DFT results

F-43m SiGe containing 7.3×10²⁰ cm⁻³ of Bi_Ge defects (3.12% of Ge sites), ordered alloy, periodically repeated neutral dopants, lattice constants fixed at the undoped r2SCAN values, no SOC
functional: LAK on r2SCAN geometries
remark: not checked against measurements; the mass is rough, as the band is strongly mixed
relative band velocity at E_F (doped/undoped, with the dopant-array band-folding correction): 1.01

amorphous InGaZnO_x (In/Ga/Zn molar ratio 1/2/1), random O atom, non-defective
functional: LAK with a full core hole on r2SCAN geometries
remark: such values missed their lab check; a learned potential made the glass
O K-edge onset for O bonded to 2 In + 1 Ga + 1 Zn (σ = 0.25 Mb, 1 eV broadening, calibrated to expt. ZnO peak, avg. of 4 sites): 532.19 eV
mean O K-edge onset energy of the 5 sites coordinated by 1 In and 2 Ga (at a cross section of 0.25 Mb, 1 eV broadening, aligned to the experimental ZnO peak): 532.49 eV
O K-edge onset for O bonded to 1 In + 2 Ga + 1 Zn (σ = 0.25 Mb, 1 eV broadening, calibrated to expt. ZnO peak, avg. of 3 sites): 532.79 eV
O K-edge onset for O bonded to 1 In + 1 Ga + 1 Zn (σ = 0.25 Mb, 1 eV broadening, calibrated to expt. ZnO peak, avg. of 3 sites): 531.81 eV
32-site mean of the normalised first moment M_1/M_0 of the O K-edge XAS (528–548 eV integration window, 1 eV broadening, calibrated against the measured ZnO peak): 538.57 eV
centroid energy E_c of the O K-edge X-ray absorption spectrum (integration window 528–548 eV, 1 eV broadening, measured ZnO peak as energy calibrant, smallest value for 32 sites): 538.04 eV

aqueous-phase ligand substitution [In(C2H4NO2)(H2O)4]²⁺ + C2H4NO2⁻ → [In(C2H4NO2)2(H2O)2]⁺ + 2 H2O, ligand, in any protonation state: glycinate
functional: r2SCAN-D4/SMD//B3LYP-D4 with no outer waters
remark: the same calculation in ωB97M-V/SMD missed its lab check; the method's mean absolute error on like measurements is 8.8 log units
binding constant expressed as log10 K at 25 °C: 16.4

cubic BAs (F-43m), interstitial Ti
functional: DD-RSH-CAM
d_NN(Ti–B) at q = +2: 2.13 Å
d_NN(Ti–B) at q = 0: 2.05 Å
d_NN(Ti–B) at q = -1: 2.06 Å

CHFClBr → CHClBr + F (gas phase)
functional: r2SCAN-D4//ωB97X-D3(BJ)
remark: not checked against measurements
BDE(0 K): 4.48 eV

Pca2₁ Hf0.5Zr0.5O2 with 6.25% Sr on cation sites, compensated by vacancies on 3.12% of O sites, (111) film, in-plane biaxial strain +2%, a single quasi-random Hf15Zr15Sr2O62 configuration
functional: r2SCAN
remark: not checked against measurements; the polar phase is strongly distorted
average ion-clamped dielectric constant ε_∞: 4.73

P substituting for Co at the Σ5 (310)[001] symmetric tilt grain boundary in fluorite CoSi2, solute coverage 1.12 atoms/nm²
functional: PBEsol + Landauer transport
remark: the same calculation in r2SCAN missed its lab check on pure metals' clean boundaries; a lower structure may exist; may not be converged
additional specific resistance due to the solute: 0.29 fΩ m²
RA product: 2.52 fΩ m²
R̄: 67.0 %
ballistic Landauer conductance per unit area: 0.2665 ×10¹⁵ S/m²

Ni2Si (Pnma), Si_Ni–V_Ni defect complex
functional: RPBE
remark: the same calculation in r2SCAN missed its lab check on diffusion in compounds
effective defect formation energy in the stoichiometric compound at 300 °C: 2.80 eV

SiMe3F adsorbed on hydroxylated anatase TiO2(001), with 4.7 terminal OH per nm², not dissociated, surface concentration 0.78E14 cm-2
functional: r2SCAN+rVV10
remark: the real surface's reconstruction is left out
shortest H···F hydrogen-bond distance (surface O-H donor): 1.81 Å
largest Δr(Si–F) upon adsorption: 0.026 Å

dissociation of adsorbed NCCN into 2 adsorbed CN on Ir(211)
functional: rev-vdW-DF2
remark: not checked against measurements
ΔE_rxn (species adsorbed separately): -1.45 eV

clean a-InGaZnO4 slab, reaction MoO2Cl2 → MoO2Cl* + Cl* (dissociative adsorption), periodic cell with a 1.16 nm² cross section
functional: transition-state theory on rev-vdW-DF2//r2SCAN+rVV10
remark: r2SCAN+rVV10 missed its lab check on barriers; one patch of a glass that a learned potential made
log10 of the first-order rate constant in s⁻¹ for barrier crossing from the adsorbed state at 100 °C: 3.6
log10 of the first-order rate constant in s⁻¹ for barrier crossing from the adsorbed state at 200 °C: 5.6
log10 of the first-order rate constant in s⁻¹ for barrier crossing from the adsorbed state at 300 °C: 7.0
log10 of the first-order rate constant in s⁻¹ for barrier crossing from the adsorbed state at 400 °C: 7.9

gas-phase fragmentation [ZnF(OH)]⁺ → [ZnF]⁺ + OH
functional: ωB97M-V//ωB97X-D3(BJ)
remark: not checked against measurements
dissociation energy (T = 0 K): 2.13 eV

gaseous ClOF, name: fluorooxochlorine
functional: ωB97M-V//ωB97X-D3(BJ)
F 2p contribution to the orbital occupied by the extra electron at the optimized anion geometry: 41 %
Cl 3p contribution to the orbital occupied by the extra electron at the optimized anion geometry: 33 %
O 2p contribution to the orbital occupied by the extra electron at the optimized anion geometry: 25 %
rms radius of the anion orbital holding the extra electron after geometry relaxation: 1.8 Å

NiI2 adsorbate on Ni(111)
functional: rev-vdW-DF2
minimum Ni-Ni bond length between adsorbate and surface: 2.37 Å
smallest bond length between I of the adsorbate and Ni of the surface: 2.60 Å
d_max(Ni-I) within the adsorbate: 2.49 Å

Si(110), with one H on each top Si atom, etch step (*Si)SiCl3 → *SiCl + SiCl2(g) (SiCl2 leaving; once the site has reacted with 2 HCl), 1.25 nm² cell
functional: rev-vdW-DF2//r2SCAN+rVV10
remark: r2SCAN+rVV10 missed its lab check on desorption; may include the relief of strain in an etched pit
reaction energy for infinitely separated products: -0.45 eV

amorphous InGaZnO_x (In/Ga/Zn molar ratio 1/3/6), Zn atom (bonded to 4 O; 3.50 Å from the defect) at an O vacancy (charge +2; the missing O was bonded to 1 Ga and 3 Zn; nearest metals Zn at 1.9 Å, Zn at 2.4 Å, Ga at 2.8 Å, Zn at 3.0 Å and Zn at 3.1 Å)
functional: LAK on r2SCAN geometries
remark: such values missed their lab check; a learned potential made the glass
⁶⁷Zn NQCC (C_Q): 47.1 MHz